Calculations on the reaction [C4H9S]* + InMe3 → Me* + [C4H9S]InMe2 (InMe3 = trimethylindium) at a full inhibitor layer of butanethiol (bound by BuSH → C4H9S* + ½ H2; 5.6 per nm²), less one molecule per cell, on clean (100)-oriented TiN surface (1.78 nm² cell, gas at 10 Pa) with transition-state theory on r²SCAN+rVV10 (remark: not checked against measurements; in the adsorbed product the ligand only bridges to the surface; the reference layer relaxed to a lower form; the separated products may be too high; with estimated vibrations) yield a log10 of the prefactor of desorption of the gaseous product in s⁻¹ (250 °C) of 20.0 and a log10 of the rate constant of desorption of the gaseous product in s⁻¹ (250 °C) of 6.1.
With transition-state theory on r²SCAN+rVV10, we obtain for the reaction Ge-H* + Si2H6 → Ge-SiH2(SiH3)* + H2 on Ge(100)-2×1:H, with a single H on every dimer atom (1.28 nm² cell, gas at 10 Pa) (remark: not checked against measurements; other bonds change too) a log10 of the prefactor of desorption of the gaseous product in s⁻¹ (250 °C) of 12.3 and a log10 of the rate constant of desorption of the gaseous product in s⁻¹ (250 °C) of 12.9.
With transition-state theory on r²SCAN+rVV10, we obtain for the reaction O-H* + Ru(EtCp)2 → O-Ru(EtCp)* + EtCpH (Ru(EtCp)2 = bis(ethylcyclopentadienyl)ruthenium) at a full inhibitor layer of (3-aminopropyl)triethoxysilane (bound by APTES + H* → SiC7H18NO2* + C2H6O; 1.4 per nm²), less one molecule per cell, on OH-terminated amorphous SiO2 (4.1 OH nm⁻²) (1.45 nm² cell, gas at 10 Pa) (remark: not checked against measurements; one patch of a glass that a learned potential made; the slab has a lower form; with estimated vibrations) a log10 of the prefactor of desorption of the gaseous product in s⁻¹ (250 °C) of 20.5.
With transition-state theory on r²SCAN+rVV10, we obtain for the reaction [C4H9S]* + Ru(tmm)(CO)3 → [C4H9S]Ru(tmm)(CO)2* + CO (Ru(tmm)(CO)3 = tricarbonyl(trimethylenemethane)ruthenium) at a full inhibitor layer of butanethiol (bound by BuSH → C4H9S* + ½ H2; 6.1 per nm²), less one molecule per cell, on bare Cu(111) (1.48 nm² cell, gas at 10 Pa) (remark: not checked against measurements; with estimated vibrations) a log10 of the prefactor of desorption of the gaseous product in s⁻¹ (250 °C) of 14.5 and a log10 of the rate constant of desorption of the gaseous product in s⁻¹ (250 °C) of 9.0.
With transition-state theory on r²SCAN+rVV10, we obtain for the reaction [C4H10O3P]H* + Hf(OtBu)4 → [C4H10O3P]Hf(OtBu)3* + tBuOH (Hf(OtBu)4 = tetrakis(tert-butoxo)hafnium) at a full inhibitor layer of butylphosphonic acid (bound by BuPO3H2 → PC4H10O3* + ½ H2; 5.4 per nm²), less one molecule per cell, on pristine W(110) (1.48 nm² cell, gas at 10 Pa) (remark: not checked against measurements; a product has no bond to the surface, and might desorb; the reference layer relaxed to a lower form; with estimated vibrations) a log10 of the prefactor of desorption of the gaseous product in s⁻¹ (250 °C) of 20.2 and a log10 of the rate constant of desorption of the gaseous product in s⁻¹ (250 °C) of 11.6.